GeCl4 adsorbed on bare NiAl(110), coverage 1.08 per nm², intact
functional: r²SCAN+rVV10
remark: at best metastable, as a reacted form is lower in r2SCAN+rVV10
smallest interatomic distance between non-bonded adsorbate Cl and surface Al atoms: 3.63 Å
largest Ge-Cl bond length change, adsorbed minus free molecule: 0.006 Å

SiH2Cl2 precursor or reactant on a fluorinated α-Al2O3(0001) surface with 15.3 bridging fluorine atoms per nm², associative (non-dissociative) adsorption at 0.73 nm⁻²
functional: r²SCAN+rVV10
smallest interatomic distance between non-bonded adsorbate Cl and surface Al atoms: 3.80 Å
largest Si-Cl bond length change, adsorbed minus free molecule: 0.003 Å
largest Si-H bond length change, adsorbed minus free molecule: -0.001 Å

SiCl4 adsorbed on bare Al(111), coverage 0.91 per nm², intact
functional: r²SCAN+rVV10
remark: at best metastable, as a reacted form is lower in r2SCAN+rVV10
smallest interatomic distance between non-bonded adsorbate Cl and surface Al atoms: 3.72 Å
largest Si-Cl bond length change, adsorbed minus free molecule: 0.003 Å